DFT results

Q: What does DFT-LDA give for rutile TiO2 with 1 Ga for Ti and 1 Cl for O in 8 formula units (lowest arrangement found, stress-free, space group Cm, the ideal rutile cell's axes a ≤ b, single domain at 0 K and fixed strain) (remark: the same calculation in r2SCAN+rVV10 missed its lab check; a very soft mode makes the permittivity uncertain along one axis; the cell is polar, so this may be a frozen ferroelectric's response; undoped rutile TiO2 comes out much too soft)?
A: The directionally averaged static relative permittivity ε_r is 106, the ε_a(0) is 109, the ε_b(0) is 109 and the static k value in the c direction is 99.5.

Task: estimate the LAK on r2SCAN geometries result for an O atom (bonded to 2 In and 1 Ga; 3.99 Å from the defect) at an O vacancy holding one H (charge -1; as H on metal; the missing O was bonded to 4 Ga; nearest metals Ga at 1.7 Å, Ga at 2.0 Å, Ga at 2.2 Å, Ga at 2.2 Å and Ga at 3.3 Å) in a-InGaO (In:Ga = 1:2) (remark: such values missed their lab check; a learned potential made the glass; it may ionize in a larger cell; metals trap two of the electrons, and in HSE06 such forms are almost never as stable as charge +1).
Answer: C_Q(¹⁷O) 5.86 MHz

Q: What does one-shot HSE06 on r2SCAN+rVV10 orbitals and geometries give for a free-standing HfO2 slab (parent phase: polar orthorhombic Pca21, orientation: (110), cation layers: 8) (polar c axis, 3 NH substituting for O per face in a 36 Å² surface cell) (remark: not checked against measurements; sensitive to the arrangement of H; the k-mesh can miss a band edge)?
A: The E_ea relative to the bulk conduction-band edge (mean of both sides) is 0.64 eV.

Q: What does r²SCAN give for tetragonal Hf0.5Zr0.5O2:Ge (P42/nmc, Ge at 6.25% of cations) (polar-phase (111) in-plane lattice, ε_∥ = -3%, this phase in its lowest-energy epitaxial orientation, single quasirandom Hf15Zr15Ge2O64 supercell) (remark: not checked against measurements; the tetragonal cell is distorted, and is tetragonal only on average)?
A: The one third of the trace of the optical dielectric tensor is 4.75.

Task: estimate the transition-state theory on r2SCAN+rVV10 result for the reaction Mo(NtBu)2(NMe2)2 → Mo(NtBu)2(NMe2)* + NMe2* (Mo(NtBu)2(NMe2)2 = bis(tert-butylimido)bis(dimethylamido)molybdenum) on pristine C54-TiSi2(001) (1.57 nm² supercell, gas pressure 10 Pa) (remark: this method missed its lab check on sticking probabilities; an upper limit; includes a rearrangement of the surface; no saddle was found; other bonds change too; the adsorbed molecule has a nearly broken bond; the slab has a lower form).
Answer: log10 of the net turnover frequency in s⁻¹ at 150 °C, neglecting competing reactions 4.2, log10 of the net turnover frequency in s⁻¹ at 250 °C, neglecting competing reactions 4.1, log10 of the net turnover frequency in s⁻¹ at 350 °C, neglecting competing reactions 4.1 and log10 of the net turnover frequency in s⁻¹ at 450 °C, neglecting competing reactions 4.0

Q: What does ωB97M-V//ωB97X-D3(BJ) give for gaseous SiH(OEt) (name: ethoxohydridosilicon)?
A: The spin multiplicity of the ground state is 1.

Q: What does harmonic transition-state theory on rev-vdW-DF2 give for the reaction CCOH* → CCO* + H* on Cu(111) (remark: this method missed its lab check on barriers)?
A: The log10(k_f/s⁻¹) at 200 °C is 8.6, the log10(k_f/s⁻¹) at 300 °C is 9.4, the log10(k_f/s⁻¹) at 400 °C is 9.9 and the lg(k_rev/s⁻¹) at 300 °C, site-normalised, unit coverages is -0.6.

Q: What does r2SCAN ΔSCF give for an O atom (neighbours Zn at 2.00 Å (which has 4 O), In at 2.10 Å (5 O), In at 2.16 Å (6 O), In at 2.53 Å (6 O)) in amorphous mixed oxide of indium, gallium and zinc in the atomic proportions 3:1:1 (pristine structure from quench run 4) (remark: not checked against measurements; a learned potential made the glass)?
A: The O 1s BE shift vs. mean O BE of the defect-free film is -0.20 eV.

Task: estimate the r²SCAN result for an O atom (bonded to 2 In, 1 Ga and 1 Zn; 3.45 Å from the defect) at an O vacancy holding one H (charge +1; as H on metal; the missing O was bonded to 3 In; nearest metals In at 2.0 Å, In at 2.3 Å, In at 2.5 Å, Zn at 3.6 Å and In at 3.7 Å) in amorphous mixed oxide of indium, gallium and zinc in the atomic proportions 3:1:2 (remark: such values missed their lab check; a learned potential made the glass).
Answer: C_Q(¹⁷O) -4.06 MHz and EFG asymmetry parameter η 0.85

Task: estimate the r²SCAN result for a Zn atom (bonded to 5 O; 2.30 Å from the defect) at interstitial H (charge -1; as a hydroxyl; nearest metals Zn at 2.3 Å, Ga at 2.3 Å, In at 2.5 Å, Ga at 2.8 Å and In at 2.8 Å) in a-InGaZnO4 cooled at a rate of 3 × 10¹² K/s (remark: such values missed their lab check; a learned potential made the glass; it may ionize in a larger cell; metals trap two of the electrons, and in HSE06 such forms are almost never as stable as charge +1).
Answer: C_Q (e²qQ/h) of ⁶⁷Zn -25.9 MHz and EFG asymmetry parameter η 0.48

Q: What does LAK on r2SCAN geometries give for an O atom (neighbours Ga at 1.90 Å (which has 4 O), Zn at 2.07 Å (3 O), In at 2.08 Å (6 O), In at 2.42 Å (5 O); 3.24 Å from the defect) at an O vacancy (charge +1; the missing O was bonded to 2 In, 1 Ga and 1 Zn; nearest metals In at 2.1 Å, Zn at 2.2 Å, In at 2.4 Å, Ga at 3.0 Å and Zn at 3.1 Å) in amorphous mixed oxide of indium, gallium and zinc in the atomic proportions 1:3:2 (remark: a learned potential made the glass; this form is never the stable one in HSE06)?
A: The s-projected atomic spin population (PAW sphere) is 0.009 electrons and the p-projected spin density integrated over the atomic PAW sphere is 0.048 electrons.

Q: What does HSE give for interstitial H near the interface of HfO2 on In-terminated InP(001) (1.5 Å into the InP from interface 2, the lower cation-terminated (001) face of InP against HfO2, bonded to 1 P at charge +1, bonded to 1 P at charge -1) (remark: one site in one model; one charge is only metastable; this method missed its lab check; includes rebonding)?
A: The ΔQ = (Σ m_i ΔR_i²)^½ between charge states +1 and -1 is 13.0 amu^½ Å.

Task: estimate the r2SCAN+rVV10 result for the reaction Si-O + HCl → Si-Cl + H-O of one molecule with one Si-O bond in SiO2 glass (one bond chosen as representative, 1.61 Å long, coordination 4 O at the attacked Si and 2 Si at the leaving O, angle at that O 158°) (remark: not checked against measurements; a learned potential made the glass).
Answer: pre-reaction complex (PRC) formation energy from the free gas molecule and the empty glass host 0.01 eV

Q: What does ωB97M-V//ωB97X-D3(BJ) give for the gas-phase ligand exchange Mo(CH2CHCH2)Cp(CO)2 + AlH3 → MoHCp(CO)2 + AlH2(CH2CHCH2)?
A: The Eckart-barrier tunneling enhancement factor at the highest saddle point at 100 °C is 1, the Eckart-barrier tunneling enhancement factor at the highest saddle point at 200 °C is 1, the Eckart-barrier tunneling enhancement factor at the highest saddle point at 300 °C is 1 and the Eckart-barrier tunneling enhancement factor at the highest saddle point at 400 °C is 1.

Q: What does r2SCAN on r2SCAN+rVV10 geometries give for one HCl molecule in Si32C16O48H32 supercell representing OSG (SiCOH) with one CH2 bridge per three oxygen bridges (remark: not checked against measurements; the glass is a bond-switching model)?
A: The binding energy at the deepest site in the host (free gas as zero, negative if bound, median across 5 cells) is -0.27 eV.

Task: estimate the optB88-vdW//rev-vdW-DF2 result for the splitting of a C6 chain into 2 CCC units (all species adsorbed) on the silicon-terminated (110) face of Mo3Si (chain-C6: a chain of bare carbon atoms) (remark: the same calculation in rev-vdW-DF2 missed its lab check; a much lower path may exist).
Answer: forward activation barrier from the adsorbed reactant 2.15 eV